When the gas-phase dissociative electron attachment e⁻ + SiCl3(iPr-amd) → SiCl2(iPr-amd)⁻ (rearranged) + Cl (iPr-amd: N,N'-diisopropylacetamidinato) is calculated with r2SCAN-D4//ωB97X-D3(BJ) (remark: not checked against measurements), the thermochemical onset at 0 K is 2.48 eV.

When the gas-phase ion-pair formation e⁻ + Si(OMe)3(dmp) → Si(OMe)2(dmp)⁺ + OCH3⁻ + e⁻ (dmp: 3-dimethylaminopropyl) is calculated with B2GP-PLYP-D3(BJ)//ωB97X-D3(BJ) (remark: not checked against measurements), the thermochemical onset at 0 K is 7.13 eV.

When the gas-phase dissociative ionization e⁻ + SbMe2(NiPr2) → SbMe(NiPr2)⁺ + CH3 + 2 e⁻ is calculated with r2SCAN-D4//ωB97X-D3(BJ) (remark: not checked against measurements), the thermochemical onset at 0 K is 8.35 eV.

We ran CCSD(T)//ωB97X-D3(BJ) on the gas-phase ion-pair formation e⁻ + YCl2(NEtMe) → YCl(NEtMe)⁺ (rearranged) + Cl⁻ + e⁻ (remark: not checked against measurements) and found that its thermochemical onset at 0 K is 7.43 eV.

We ran CCSD(T)//ωB97X-D3(BJ) on the gas-phase dissociative electron attachment e⁻ + Sc(OMe)3 → Sc(OMe)2⁻ + OCH3 (remark: not checked against measurements) and found that its thermochemical onset at 0 K is 4.20 eV.

We ran CCSD(T)//ωB97X-D3(BJ) on the gas-phase dissociative electron attachment e⁻ + SiMe3(StBu) → SiMe3⁻ + StBu (remark: not checked against measurements) and found that its thermochemical onset at 0 K is 2.96 eV.

We ran ωB97M-V//ωB97X-D3(BJ) on the gas-phase dissociative ionization e⁻ + Y(NH2)(OiPr)2 → Y(OiPr)2 + NH2⁺ + 2 e⁻ (remark: not checked against measurements) and found that its thermochemical onset at 0 K is 15.21 eV.

We ran ωB97M-V//ωB97X-D3(BJ) on the gas-phase dissociative ionization e⁻ + HfI(NMe2)3 → HfI(NMe2)2 + NMe2⁺ (rearranged) + 2 e⁻ (remark: not checked against measurements) and found that its thermochemical onset at 0 K is 10.05 eV.

We ran r2SCAN-D4//ωB97X-D3(BJ) on the gas-phase ion-pair formation e⁻ + BBr3(NHMe2) → BBr2(NHMe2)⁺ + Br⁻ + e⁻ (remark: not checked against measurements) and found that its thermochemical onset at 0 K is 6.10 eV.

When the gas-phase ion-pair formation e⁻ + CoCp(PMe3) → Co(PMe3)⁺ + Cp⁻ + e⁻ is calculated with B2GP-PLYP-D3(BJ)//ωB97X-D3(BJ) (remark: not checked against measurements), the thermochemical onset at 0 K is 7.46 eV.

We ran r2SCAN-D4//ωB97X-D3(BJ) on the gas-phase ion-pair formation e⁻ + Ru(NMe2)3 → Ru(NMe2)2⁻ + NMe2⁺ (rearranged) + e⁻ (remark: not checked against measurements; a ground state's spin is unsure) and found that its thermochemical onset at 0 K is 8.15 eV.

We ran ωB97M-V//ωB97X-D3(BJ) on TiCl3(CH3C(NCH3)2) + e⁻ → TiCl3 + [CH3C(NCH3)2]⁺ (rearranged) + 2 e⁻, gas phase (Me-amd: N,N'-dimethylacetamidinato) (remark: not checked against measurements) and found that its thermochemical onset at 0 K is 11.53 eV.

When the gas-phase ion-pair formation e⁻ + Y(vinyl)3 → Y(vinyl)2⁺ + C2H3⁻ + e⁻ is calculated with B2GP-PLYP-D3(BJ)//ωB97X-D3(BJ) (remark: not checked against measurements), the thermochemical onset at 0 K is 8.24 eV.

When the gas-phase dissociative electron attachment e⁻ + WCl5(NCMe) → WCl4(NCMe)⁻ (rearranged) + Cl (NCMe: acetonitrile) is calculated with B2GP-PLYP-D3(BJ)//ωB97X-D3(BJ) (remark: not checked against measurements), the thermochemical onset at 0 K is 0.43 eV.

We ran B2GP-PLYP-D3(BJ)//ωB97X-D3(BJ) on the gas-phase dissociative ionization e⁻ + TaCl3(NMe2) → TaCl3 + NMe2⁺ (rearranged) + 2 e⁻ (remark: not checked against measurements; a ground state's spin is unsure) and found that its thermochemical onset at 0 K is 9.68 eV.

When the gas-phase ion-pair formation e⁻ + Ti(NH2)(NMe2) → Ti(NH2)⁻ + NMe2⁺ (rearranged) + e⁻ is calculated with B2GP-PLYP-D3(BJ)//ωB97X-D3(BJ) (remark: not checked against measurements; a structure keeps a stray imaginary mode), the thermochemical onset at 0 K is 8.67 eV.

When PdF(CF3COCHCOCF3) + e⁻ → PdF + [CF3COCHCOCF3]⁺ (rearranged) + 2 e⁻, gas phase (hfac: hexafluoroacetylacetonato) is calculated with r2SCAN-D4//ωB97X-D3(BJ) (remark: not checked against measurements), the thermochemical onset at 0 K is 13.35 eV.

When the gas-phase dissociative ionization e⁻ + SbCl2(NEt2) → SbCl(NEt2)⁺ + Cl + 2 e⁻ is calculated with ωB97M-V//ωB97X-D3(BJ) (remark: not checked against measurements), the thermochemical onset at 0 K is 10.18 eV.

We ran r2SCAN-D4//ωB97X-D3(BJ) on gas-phase DEA of Pd(OH)(Me-amd) giving the Pd(OH)⁻ anion and a neutral Me-amd radical (Me-amd: N,N'-dimethylacetamidinato) (remark: not checked against measurements) and found that its thermochemical onset at 0 K is 1.53 eV.

We ran ωB97M-V//ωB97X-D3(BJ) on the gas-phase dissociative electron attachment e⁻ + SbCl2(NEtMe) → SbCl2⁻ + NEtMe (remark: not checked against measurements; a ground state's spin is unsure) and found that its thermochemical onset at 0 K is 0.47 eV.

We ran PBE0-D3(BJ)//ωB97X-D3(BJ) on the gas-phase dissociative electron attachment e⁻ + TePh2 → TePh + Ph⁻ (remark: not checked against measurements) and found that its thermochemical onset at 0 K is 1.71 eV.

We ran CCSD(T)//ωB97X-D3(BJ) on dissociative electron attachment to gas-phase Pt(C2H4)(CO)2 producing Pt(C2H4)(CO)⁻ and CO (remark: not checked against measurements) and found that its thermochemical onset at 0 K is 0.53 eV.

We ran ωB97M-V//ωB97X-D3(BJ) on the gas-phase dissociative electron attachment e⁻ + CoCp(CO)(CNMe) → CoCp(CO) + CNMe⁻ (as loosely held pieces) (CNMe: methyl isocyanide) (remark: not checked against measurements; the double hybrid and the other functionals disagree) and found that its thermochemical onset at 0 K is 1.38 eV.

We ran r2SCAN-D4//ωB97X-D3(BJ) on the gas-phase dissociative electron attachment e⁻ + TeCl(OtBu) → Te(OtBu) + Cl⁻ (remark: not checked against measurements) and found that its thermochemical onset at 0 K is -0.81 eV.